Computed values

transition state for N diffusion into W(110), Γ_N = 10.5 nm⁻² (6 atoms per cell), only the most weakly bound adatom displaced, between the most stable site 0–2.15 Å deep and the most stable site 2.15–4.3 Å deep | rev-vdW-DF2 | height of N relative to the top atomic plane of the clean surface -2.61 Å | minimum N–W interatomic distance 1.95 Å | distance from N to its nearest N neighbor in the adlayer 3.99 Å | net Bader charge of N -1.41 e
interstitial N atom beneath the Mo(100) surface, energetically most favourable site up to 2.15 Å into the slab, at 1.3 N atoms per square nanometre | rev-vdW-DF2 (remark: run without spin, though it may be magnetic) | height of N relative to the top atomic plane of the clean surface -2.78 Å | minimum N–Mo interatomic distance 1.99 Å | net Bader charge of N -1.43 e
transition state for inward diffusion of N at Ti₅Si₃(0001) with mixed Si/Ti termination, N areal density 2.1 nm⁻², path endpoints: lowest-energy subsurface sites ≤ 2.15 Å and 2.15–4.3 Å deep | rev-vdW-DF2 | height of N relative to the top atomic plane of the clean surface -2.56 Å | minimum N–Ti interatomic distance 1.88 Å | net Bader charge of N -1.55 e
N penetration TS at Al₃Ti(110) (Al-terminated), N areal density 1.4 nm⁻², path endpoints: lowest-energy subsurface sites ≤ 2.15 Å and 2.15–5 Å deep | rev-vdW-DF2 | height of N relative to the top atomic plane of the clean surface -4.06 Å | minimum N–Ti interatomic distance 1.86 Å | minimum N–Al interatomic distance 1.87 Å | net Bader charge of N -2.15 e
interstitial nitrogen just below the Si/Ti-terminated (210) surface of TiSi, axes b < c < a, the most weakly bound atom of an adsorbed layer of 10.3 N atoms/nm² (10 per cell), with the others left on the surface, most stable site up to 2.15 Å deep | rev-vdW-DF2 (remark: the layer reconstructs the surface, and other reconstructions may be lower) | height of N relative to the top atomic plane of the clean surface -1.00 Å | minimum N–Si interatomic distance 1.80 Å | minimum N–Ti interatomic distance 2.11 Å | distance from N to its nearest N neighbor in the adlayer 2.59 Å | net Bader charge of N -1.99 e
transition state for diffusion of N into the Al-terminated γ-TiAl(110) surface, indices of the four-atom cell, 1.5 N atoms/nm², between its most stable site on the surface and that up to 2.15 Å deep | rev-vdW-DF2 | height of N relative to the top atomic plane of the clean surface -1.40 Å | minimum N–Ti interatomic distance 1.84 Å | minimum N–Al interatomic distance 1.90 Å | net Bader charge of N -1.97 e